{"formula": "Sr4Bi3", "sg": "I-43d, no. 220", "case": "(110) facet, top layer Bi, then Sr", "xc": "r2SCAN+rVV10", "electron work function [eV]": 4.15}
{"formula": "CaNi2Si", "sg": "P63/mmc, no. 194", "case": "(10-10) facet, top layer a half-occupied layer of CaNi2, then 2 Si", "xc": "r²SCAN", "electron work function [eV]": 3.59}
{"formula": "wurtzite-stannite copper zinc germanium sulfide", "case": "fluorine replacing sulfur (F_S), on the 2a site, fractional coordinates 0, 0.34, 0.87", "xc": "r2SCAN with HSE06 band edges", "(+/-) level relative to the valence band maximum [eV]": 0.85, "(+/-) level's depth below the conduction band minimum [eV]": 0.92}
{"formula": "Ca3Al2N4", "sg": "C2/c", "case": "La on Ca's site, site 8f at 0.12 0.36 0.55, in the growth that favours it most", "xc": "r2SCAN with HSE06 band edges", "remark": "further charges may be stable", "formation energy with the Fermi level at midgap [eV]": 0.20}